We ran DFT-r2SCAN on intermetallic CaAu2GaAl (P4/nmm) and found that its E_form is -0.66 eV/atom.

We ran DFT-PBEsol on the (100) surface of Sr2MgIn2 (P4/mbm) (15.8 Å film) and found that its electronic DOS in a window of about ±0.2 eV centered on the Fermi energy is 0.890 states/eV per atom.

When Y6ScInN8 (P2/m) is calculated with PET-OMat-S+D3(BJ) (machine-learned potential), the shear modulus (VRH average) is 113.9 GPa, the E_VRH is 278.3 GPa and the Voigt-Reuss-Hill Poisson ratio ν_VRH is 0.222.

When K2TaBr4I2 (I4/mmm) is calculated with DFT (LDA), the electronic DOS in a window of about ±0.4 eV centered on the Fermi energy is 0.611 states/eV per atom.

When intermetallic MnCo4Ni4 (I4/mmm) is calculated with MEAM (force field) (remark: without LO-TO splitting), the highest phonon wavenumber at q = 0 (without LO–TO splitting) is 284 cm^-1.

We ran DFT-HSE06 on Ca3STe2 (P-3m1) and found that its average volume per atom is 29.2 Å³/atom.

When the (100) surface of MgZn2WN4 (I-42m) (11.7 Å film) is calculated with DFT-HSE06, the calculated minimum direct band gap is 1.252 eV.

When a (100) slab of sodium strontium cobalt oxide (Na2SrCoO4) (I-4) (14.2 Å thick film) is calculated with DFT-r2SCAN, the electron affinity is 4.88 eV.

When the (100) surface of B3N2P (I-4m2) (6.9 Å film) is calculated with HISS, the calculated minimum direct band gap is 2.078 eV.

We ran DFT (LDA) on a nanosheet of vanadium sulfide (V2S) (P4/nmm) (layer count 2) and found that its cleaving energy is 0.59 J/m^2.

We ran DFT-HSE06 on neutral H in an interstitial position in InAl5N5P (Cm) (36-atom supercell) and found that its calculated largest energy gap near the Fermi level is 1.165 eV and its calculated energy gap between occupied and unoccupied states is 0.000 eV.

Experimentally, In0.5Al0.5P (alloy, F-43m) has a smallest direct gap of 2.61 eV (film, 6e+17 carriers per cm³, p-type cladding layer in laser structure, photoreflectance). When a C-for-P substitution (site 1 of 6) in ordered In0.5Al0.5P (Pm) (substitution level 1/12) is calculated with DFT-HSE06, the calculated largest energy gap near the Fermi level is 1.880 eV and the calculated energy gap between occupied and unoccupied states is 0.000 eV.

We ran MACE-MPA-0 (machine-learned potential) on intermetallic Ti2NiZn5 (I4/mmm) and found that its E_form is -0.19 eV/atom.

When an Ag-for-Hg substitution (next to 1 Se and 3 Te) in Cd4Hg2Se3Te3 (P3m1) (substitution level 1/6) is calculated with DFT-r2SCAN, the energy of substitution is 0.44 eV.

We ran vdW-DF2 on intermetallic SrY2Ni4Ga2(001) surface (C2/m) (7.8 Å thick film) (remark: doubtful: it includes the strain energy of another functional's geometry) and found that its specific surface energy is 1.13 J/m^2.

We ran DFT-HSE06 on the (100) surface of CaScPt2Al (I-4m2) (8.3 Å film) (remark: doubtful: it includes the strain energy of another functional's geometry) and found that its specific surface energy is 1.16 J/m^2.